First-principles data

DFT-LDA run on cubic barium difluoride (Fm-3m), yttrium atom occupying a barium lattice site (Y_Ba), 1 in 8 (remark: doubtful) finished: total spin moment per cell = 0.106 μB, maximum local spin moment = 0.002 μB
WC run on B1 sodium iodide, tellurium atom occupying an iodine lattice site (Te_I), 6.25% Te finished: total spin moment per cell = 1 μB, maximum local spin moment = 0.678 μB
GGA-PBEsol run on Li₂TaNbO₆ (R3), neutral lithium on the tantalum site (Li_Ta), 40-atom cell finished: total spin moment per cell = 4 μB, maximum local spin moment = 0.776 μB
PBE+D3(BJ) run on InGa₃Se₃S (P3m1), iodine atom occupying a selenium lattice site (I_Se) (site 1 of 3), 1 in 12 (remark: doubtful: the moment doesn't fit the electron count, so bands are partly filled on this k-mesh) finished: total spin moment per cell = 0.556 μB, maximum local spin moment = 0.034 μB
DFT-LDA run on ordered In₁.₅Ga₀.₅O₃ (R3), lead atom occupying a gallium lattice site (Pb_Ga), 1 in 4 (remark: doubtful) finished: total spin moment per cell = 0.401 μB, maximum local spin moment = 0.076 μB
WC run on Ge₂Y₂Te₅ (P-3m1), neutral missing tellurium atom (v_Te) (next to 3 Y), 36-atom cell (remark: doubtful) finished: total spin moment per cell = 0.338 μB, maximum local spin moment = 0.030 μB
GGA-PBEsol run on GaAl₂P₂As (P3m1), lead atom occupying an aluminum lattice site (Pb_Al) (next to 3 As and 1 P), 1 in 8 (remark: doubtful) finished: total spin moment per cell = 0.268 μB, maximum local spin moment = 0.028 μB
RPBE run on β-trisilicon tetranitride, aluminum atom occupying a silicon lattice site (Al_Si), 16.7% Al (remark: doubtful: the moment doesn't fit the electron count, so bands are partly filled on this k-mesh) finished: total spin moment per cell = 0.523 μB, maximum local spin moment = 0.158 μB
GGA-PBEsol run on Mg₅ZnO₆ (Cmmm), neutral missing magnesium atom (v_Mg) (site 3 of 3), 24-atom cell (remark: doubtful: the moment doesn't fit the electron count, so bands are partly filled on this k-mesh) finished: total spin moment per cell = 1.874 μB, maximum local spin moment = 0.199 μB
PBEsol+D3(BJ) run on CuBiSCl₂ (Cmcm), arsenic atom occupying a sulfur lattice site (As_S), 1 in 6 (remark: doubtful) finished: total spin moment per cell = 0.368 μB, maximum local spin moment = 0.071 μB
GGA-PBEsol run on ordered Ge₁.₅Si₁.₅N₄ (P-6), gallium atom occupying a germanium lattice site (Ga_Ge), 1 in 6 (remark: doubtful: the moment doesn't fit the electron count, so bands are partly filled on this k-mesh) finished: total spin moment per cell = 0.536 μB, maximum local spin moment = 0.132 μB
PBE+D3 run on LiAuS (Fddd), cadmium atom occupying a lithium lattice site (Cd_Li), 1 in 8 (remark: doubtful: the moment doesn't fit the electron count, so bands are partly filled on this k-mesh) finished: total spin moment per cell = 0.556 μB, maximum local spin moment = 0.078 μB
GGA-PBE run on zirconium disulphide, neutral missing sulfur atom (v_S) in a sheet, 36-atom cell (remark: doubtful) finished: total spin moment per cell = 0.488 μB, maximum local spin moment = 0.051 μB
GGA-PBE run on MoSeTe, neutral Se-on-Mo antisite in a sheet, 36-atom cell (remark: doubtful) finished: total spin moment per cell = 0.500 μB, maximum local spin moment = 0.033 μB
GGA-PBE run on LT-TiPtGe, aluminum atom occupying a germanium lattice site (Al_Ge), 1 in 8 (remark: doubtful) finished: total spin moment per cell = 0.412 μB, maximum local spin moment = 0.076 μB
HSE run on InSb (P3m1), neutral In vacancy, 36-atom cell (remark: doubtful) finished: total spin moment per cell = 1 μB
rev-vdW-DF2 run on FePS3 (C2/m), Cl substituting for S (site 1 of 2), 5.56% Cl (remark: doubtful: the moment doesn't fit the electron count, so bands are partly filled on this k-mesh) finished: total spin moment per cell = 22.78 μB, maximum local spin moment = 3.252 μB
PBE+U run on ZnV2O6 (C2), Hf substituting for V, 1 in 8 finished: total spin moment per cell = 0.998 μB, maximum local spin moment = 0.395 μB
mBJ run on TiCoSb (R3m), Te substituting for Sb, under -2% of biaxial strain in the (111) plane (on the ordered crystal's own axes), 1 in 8 (remark: doubtful: the moment doesn't fit the electron count, so bands are partly filled on this k-mesh) finished: total spin moment per cell = 0.778 μB, maximum local spin moment = 0.132 μB
r²SCAN run on Ba2SrTi3O9 (Pm), neutral Ti-on-Ba antisite (site 2 of 2), 30-atom cell (remark: doubtful: the moment doesn't fit the electron count, so bands are partly filled on this k-mesh) finished: total spin moment per cell = 1.875 μB, maximum local spin moment = 0.785 μB
r²SCAN run on boron nitride (P3m1), beryllium atom occupying a boron lattice site (Be_B) (site 1 of 2), under +1% of biaxial strain in the (0001) plane, 25% Be (remark: doubtful: the moment doesn't fit the electron count, so bands are partly filled on this k-mesh) finished: total spin moment per cell = 0.889 μB, maximum local spin moment = 0.599 μB
PBE+D3 run on Al₄PAsSb₂ (R3m), neutral missing arsenic atom (v_As), 32-atom cell (remark: doubtful) finished: total spin moment per cell = 0.001 μB, maximum local spin moment = 0.000 μB
r²SCAN run on Ga₅InN₆ (P3m1), lead atom occupying a gallium lattice site (Pb_Ga) (site 1 of 5), 1 in 15 (remark: doubtful: the moment doesn't fit the electron count, so bands are partly filled on this k-mesh) finished: total spin moment per cell = 0.875 μB, maximum local spin moment = 0.161 μB
GGA-PBE run on K₂MgH₄ (I4/mmm), oxygen atom occupying a hydrogen lattice site (O_H) (2-fold site), under +3.6% of biaxial strain in the (001) plane, 12.5% O finished: total spin moment per cell = 1 μB, maximum local spin moment = 0.181 μB
GGA-PBE run on Cs₃La₃Si₂I₄ (Cc), calcium atom occupying a lanthanum lattice site (Ca_La) (site 1 of 3), 1 in 6 finished: total spin moment per cell = 1 μB, maximum local spin moment = 0.151 μB
GGA-PBE run on In₂Ga₂PAs₃ (R3m), neutral missing indium atom (v_In) (next to 3 As and 1 P), 32-atom cell (remark: doubtful) finished: total spin moment per cell = 0.961 μB, maximum local spin moment = 0.244 μB
DFT-LDA run on carbon, substitutional fluorine (F_C) in a sheet, 1 in 32 (remark: doubtful: differences from other cells or methods may come from unequal k-meshes, smearings or other settings) finished: total spin moment per cell = 0.237 μB, maximum local spin moment = 0.015 μB
PBE+D4 run on ordered In₀.₂₅Ga₀.₇₅Se (P3m1), antimony atom occupying a selenium lattice site (Sb_Se) (site 3 of 4), under -1% of biaxial strain in the (0001) plane, 6.25% Sb (remark: doubtful: the moment doesn't fit the electron count, so bands are partly filled on this k-mesh) finished: total spin moment per cell = 0.556 μB, maximum local spin moment = 0.322 μB
PBEsol+U run on manganese monosulfide (R-3m), neutral missing sulfur atom (v_S), 28-atom cell finished: total spin moment per cell = 0.000 μB, maximum local spin moment = 4.467 μB
r²SCAN run on orthorhombic lithium magnesium nitride, neutral lithium on the magnesium site (Li_Mg), 24-atom cell finished: total spin moment per cell = 0.950 μB, maximum local spin moment = 0.139 μB
GGA-PBE run on LiGaS2 (P3m1), neutral Ga vacancy, 36-atom cell (remark: doubtful: the moment doesn't fit the electron count, so bands are partly filled on this k-mesh) finished: total spin moment per cell = 1.5 μB, maximum local spin moment = 0.679 μB
SCAN run on yttrium monoaluminate (R32), titanium atom occupying an yttrium lattice site (Ti_Y), 25% Ti finished: total spin moment per cell = 1 μB, maximum local spin moment = 0.726 μB